{"formula": "Y5Sn2Sb2", "sg": "Cmce", "xc": "r2SCAN+rVV10", "mean atomic volume [Å³ per atom]": 28.1}
{"formula": "La12Ni6In", "sg": "Im-3", "xc": "r2SCAN", "minimum Ni–Ni interatomic distance [angstrom]": 2.56, "distance between the nearest lanthanum and nickel atoms [angstrom]": 2.76, "distance between the nearest lanthanum and indium atoms [angstrom]": 3.69}